Simulation summary

According to HSE06 (partly with r2SCAN force constants) + T-matrix and Boltzmann transport, a Ga_C center in zinc-blende carborundum (q = +2, 2S = 3, no scattering by free electrons or holes) (remark: the same calculation in r2SCAN missed its lab check on dopants that give free carriers; the defect's scattering is probably a little low; leaves out scattering by the defect's spin or reorientation; may not be converged in the phonon mesh; from a small supercell, whose images affect the defect strongly) has a critical defect concentration for a 10% drop in κ_L at 300 K of 2.1e+18 cm^-3 and a critical defect concentration for a 50% drop in κ_L at 300 K of 5e+19 cm^-3.

At the HSE06 (partly with r2SCAN force constants) + T-matrix and Boltzmann transport level, a Te_Si center in diamond cubic elemental silicon (defects of charge +2, ignoring scattering from mobile carriers) (remark: the same calculation in r2SCAN missed its lab check on dopants that give free carriers) shows a critical defect concentration for a 10% drop in κ_L at 300 K of 2.8e+18 cm^-3 and a critical defect concentration for a 50% drop in κ_L at 300 K of 6.2e+19 cm^-3.